Computed values

According to HSE06@PBE, the (100) surface of YAlO3 [Pnma] (8.0 Å film) has an electron affinity (EA) of 2.39 eV. According to optB88-vdW, a (010)-oriented surface of monoclinic CuInSSe [Cc] (12.2-Å-thick slab) has an electron affinity (EA) of 4.71 eV.